{"formula": "Nb3B2", "sg": "No. 127", "case": "+2% uniaxial deformation along [110]", "xc": "OFR2", "calculated VBM–CBM gap [eV]": 0.00, "lab value": "unstrained Nb3B2 (P4/mbm): band gap 0 eV (metallic, no gap)"}
{"formula": "C6H14N4O6", "sg": "No. 14", "case": "+3% biaxial strain parallel to (100)", "xc": "r2SCANh", "calculated VBM–CBM gap [eV]": 4.40}